compound, case, functional, remark, result
low-density amorphous InGaZnO₄ (5.53 g/cm³), "O atom (bonded to 4 In; 3.77 Å from the defect) at an O vacancy (charge +2; the missing O was bonded to 1 In, 2 Ga and 1 Zn; nearest metals Ga at 2.1 Å, Ga at 2.2 Å, In at 2.5 Å, Zn at 2.8 Å and Ga at 3.7 Å)", r2SCAN, such values missed their lab check; a learned potential made the glass, oxygen-17 quadrupolar coupling C_Q -1.05 MHz; electric field gradient asymmetry parameter 0.59
methylated amorphous SiO₂ with 2.8 Si-CH₃/nm² and 1.4 OH/nm² (model of SiOCH), "tricarbonyl(trimethylenemethane)ruthenium adsorbed on a full inhibitor layer of methanesulfonic acid (bound by MeSO3H + OH* → CH3SO3* + H2O; 0.7 per nm²), 1.45 nm² surface unit cell, gas-phase pressure of 10 Pa", transition-state theory on optB88-vdW//r2SCAN+rVV10, not checked against measurements; one patch of a glass that a learned potential made; the slab may have a lower form; with estimated vibrations, "log10 θ_eq of the intact molecule at 250 °C, neglecting reactions -8.3"